Calculated properties

r²SCAN predicts that a neutral Si vacancy (site 3 of 5) in PbGeSi14 (P-42m) (32-atom cell, from the pure elements) (remark: doubtful: it includes the strain energy of another functional's geometry) has an E_form of 3.12 eV. LDA gives neutral O_i in Al2CS (R3m) (28-atom simulation cell, with respect to the elemental phases) (remark: doubtful: it includes the strain energy of another functional's geometry) an E_form of -1.95 eV.